thermal ALD of NiSi on Ni/Si-terminated NiSi(111) from Ni(dmap)2, then SiHCl3, then H2, doses: 10 Pa for 2 s then 100 Pa for 10 s then 100 Pa for 10 s, with 5 s purges, dmap: 1-dimethylamino-2-propoxide
functional: a mean-field microkinetic model on optB88-vdW//rev-vdW-DF2 (worse than guessing on published processes)
remark: this model missed its lab check; the precursor already loosens a ligand as it lands; the model has no sink for the precursor's carbon, so any that stays limits growth; saturation is unsure, as dense layers rebuild the surface; no growth of NiSi, with solid C favoured; that may be false, as this functional puts deposition too far uphill; not yet steady
net Ni growth per cycle (200 °C): 0.0082 atoms/nm²
net Si growth per cycle (200 °C): 0.00 atoms/nm²

thermal ALD of Ni2Si on Ni-terminated δ-Ni2Si(100) (axes b < a < c) from Ni(EtCp)2, then SiH2Cl2, doses: 10 Pa for 2 s then 100 Pa for 10 s, with 5 s purges
functional: a mean-field microkinetic model on r2SCAN+rVV10//rev-vdW-DF2 (worse than guessing on published processes)
remark: this model missed its lab check; growth from the precursor alone may be false; the model has no sink for the precursor's carbon, so any that stays limits growth; some by-products' volatility is assumed; no growth of Ni2Si, with solid SiC favoured; that may be false, as this functional puts deposition too far uphill; not yet steady
net Ni growth per cycle (200 °C): 0.026 atoms/nm²
net Si growth per cycle (200 °C): 0.051 atoms/nm²
net Ni growth per cycle (400 °C): 0.0067 atoms/nm²
net Si growth per cycle (400 °C): 0.013 atoms/nm²